[DFT (PBEsol)] gallium monophosphide (R-3m), under biaxial strain of +3.6% in the (0001) plane: energy difference ΔE with respect to the unstrained lattice = 27.48 meV atom⁻¹, mean biaxial stress (tension positive) = 5.746 GPa
[MACE-MPA-0 (machine-learned potential)] MoReS4, two-dimensional crystal, biaxial strain ε∥ = -3%: energy difference ΔE with respect to the unstrained lattice = 35.53 meV atom⁻¹, mean in-plane 2D stress (positive = tensile) = -6.520 N/m
[PET-OMAD-S (machine-learned potential)] PTaO4 (Cmmm), ε_[010] = +1%, uniaxial: energy difference ΔE with respect to the unstrained lattice = 1.921 meV atom⁻¹, σ_uniaxial (tensile > 0) = 6.450 GPa
[GFN1-xTB (tight binding)] ordered Si0.5Ge0.5 (P3m1), ε_[1-100] = -1.5%, uniaxial: energy difference ΔE with respect to the unstrained lattice = 1.765 meV atom⁻¹, σ_uniaxial (tensile > 0) = -1.625 GPa
[PET-OMat-S (machine-learned potential)] Ti2Nb2VN5 (I4mm), +1% biaxial strain in the (100) plane: energy difference ΔE with respect to the unstrained lattice = 2.908 meV atom⁻¹, mean biaxial stress (tension positive) = 4.512 GPa
[MACE-MPA-0 (machine-learned potential)] ordered Zr0.25Ti0.75N (R-3m), under biaxial strain of -0.8% in the (0001) plane: energy difference ΔE with respect to the unstrained lattice = 1.822 meV atom⁻¹, mean biaxial stress (tension positive) = -3.593 GPa
[PET-OMat-S (machine-learned potential)] VNbCN (P3m1), under biaxial strain of -1.5% in the (11-20) plane: energy difference ΔE with respect to the unstrained lattice = 8.065 meV atom⁻¹, mean biaxial stress (tension positive) = -8.873 GPa
[SCAN] rock-salt cadmium(II) selenide, ε_[111] = +2.4%, uniaxial: energy difference ΔE with respect to the unstrained lattice = 3.352 meV atom⁻¹, σ_uniaxial (tensile > 0) = 2.171 GPa
[GFN1-xTB (tight binding)] GeBi2Te4 (R3m), under biaxial strain of +3% in the (0001) plane: energy difference ΔE with respect to the unstrained lattice = 8.551 meV atom⁻¹, mean biaxial stress (tension positive) = 1.571 GPa
[DFT (PBE)] Co3Ni2Si10 (Immm), +1.2% shear strain between [001] and [100]: energy difference ΔE with respect to the unstrained lattice = 0.243 meV atom⁻¹, τ = 0.524 GPa
[EAM (force field)] Co2AgPd (P-6m2), +0.8% uniaxial strain along [1-100]: energy difference ΔE with respect to the unstrained lattice = 0.413 meV atom⁻¹, σ_uniaxial (tensile > 0) = 1.209 GPa
[MACE-MPA-0 (machine-learned potential)] L12 ZrIr3 (Pm-3m), under biaxial strain of +0.5% in the (001) plane: energy difference ΔE with respect to the unstrained lattice = 1.069 meV atom⁻¹, mean biaxial stress (tension positive) = 2.139 GPa
[PET-OMat-S (machine-learned potential)] PtNiAl3 (P3m1), -1.5% biaxial strain in the (11-20) plane: energy difference ΔE with respect to the unstrained lattice = 5.980 meV atom⁻¹, mean biaxial stress (tension positive) = -4.354 GPa
[PET-OMat-S (machine-learned potential)] ordered Na0.5Li0.5TaO3 (R32), ε_[1-100] = +4.5%, uniaxial: energy difference ΔE with respect to the unstrained lattice = 14.77 meV atom⁻¹, σ_uniaxial (tensile > 0) = 8.827 GPa
[DFT (PBEsol)] NbAs (I41md), +2.4% uniaxial strain along [001]: energy difference ΔE with respect to the unstrained lattice = 4.732 meV atom⁻¹, σ_uniaxial (tensile > 0) = 3.707 GPa
[PBE+D3(BJ)] WMoS2Se2 (P-6m2), +3% biaxial strain in the (0001) plane: energy difference ΔE with respect to the unstrained lattice = 25.06 meV atom⁻¹, mean biaxial stress (tension positive) = 6.975 GPa
[MACE-MPA-0 (machine-learned potential)] calcite-type scandium orthoborate, under biaxial strain of +1.2% in the (0001) plane: energy difference ΔE with respect to the unstrained lattice = 3.267 meV atom⁻¹, mean biaxial stress (tension positive) = 4.166 GPa
[DFT (PBE)] CaMgF4 (Cmmm), ε_[100] = +2.4%, uniaxial: energy difference ΔE with respect to the unstrained lattice = 2.621 meV atom⁻¹, σ_uniaxial (tensile > 0) = 2.955 GPa
[DFT (PBEsol)] ZrNb7 (P2/m), under biaxial strain of -2.25% in the (100) plane (remark: doubtful): energy difference ΔE with respect to the unstrained lattice = 7.742 meV atom⁻¹
[PET-OMat-S (machine-learned potential)] Rb4ZrSe4 (P-43m), +1% biaxial strain in the (110) plane: energy difference ΔE with respect to the unstrained lattice = 0.539 meV atom⁻¹, mean biaxial stress (tension positive) = 0.216 GPa
[DFT (PBE)] ordered In1.5Ga0.5O3 (R3), +2.4% [0001] uniaxial strain, lateral dimensions fixed: energy difference ΔE with respect to the unstrained lattice = 4.100 meV atom⁻¹, σ_uniaxial (tensile > 0) = 5.067 GPa
[PET-OMat-S (machine-learned potential)] HfTi2N2O (I4mm), under biaxial strain of -4.5% in the (001) plane: energy difference ΔE with respect to the unstrained lattice = 88.80 meV atom⁻¹, mean biaxial stress (tension positive) = -32.22 GPa
[MS2] In4PAs3 (P-43m), +0.8% uniaxial strain along [111]: energy difference ΔE with respect to the unstrained lattice = 0.525 meV atom⁻¹, σ_uniaxial (tensile > 0) = 0.776 GPa
[MACE-MPA-0 (machine-learned potential)] ordered In0.5Al0.5P (P-4m2), ε_[001] = -1%, uniaxial: energy difference ΔE with respect to the unstrained lattice = 0.517 meV atom⁻¹, σ_uniaxial (tensile > 0) = -0.703 GPa
[DFT (PBEsol)] rhombohedral diindium trioxide, under biaxial strain of +2% in the (11-20) plane: energy difference ΔE with respect to the unstrained lattice = 6.899 meV atom⁻¹, mean biaxial stress (tension positive) = 4.377 GPa
[PET-MAD-S 1.6 (machine-learned potential)] Ba2ZnSb2 (Ibam), +1% equibiaxial strain in (001), other strain components zero: energy difference ΔE with respect to the unstrained lattice = 1.772 meV atom⁻¹, mean biaxial stress (tension positive) = 0.764 GPa
[DFT (r2SCAN)] MgZnO2 (Cmmm), -1.6% biaxial strain in the (001) plane: energy difference ΔE with respect to the unstrained lattice = 2.540 meV atom⁻¹, mean biaxial stress (tension positive) = -1.989 GPa
[PET-OMAD-S (machine-learned potential)] SnSiGe2 (P3m1), +3% biaxial strain in the (0001) plane, other dimensions held: energy difference ΔE with respect to the unstrained lattice = 18.60 meV atom⁻¹, mean biaxial stress (tension positive) = 3.747 GPa
[CHGNet 0.3.0 (machine-learned potential)] zinc-blende indium monoarsenide, +2.4% equibiaxial strain in (111), other strain components zero: energy difference ΔE with respect to the unstrained lattice = 7.420 meV atom⁻¹, mean biaxial stress (tension positive) = 1.638 GPa
[PET-OMAD-S (machine-learned potential)] Ta2W3Ge5Si5 (Cm), ε_[010] = -1.2%, uniaxial: energy difference ΔE with respect to the unstrained lattice = 2.293 meV atom⁻¹, σ_uniaxial (tensile > 0) = -4.368 GPa
[DFT-LDA] ordered Sc0.8In0.2N (R-3m), under biaxial strain of -2% in the (0001) plane (remark: doubtful): energy difference ΔE with respect to the unstrained lattice = 14.89 meV atom⁻¹
[PET-OMat-S (machine-learned potential)] IrPtGe2 (Pmn2_1), under biaxial strain of -1.6% in the (001) plane: energy difference ΔE with respect to the unstrained lattice = 7.125 meV atom⁻¹, mean biaxial stress (tension positive) = -4.450 GPa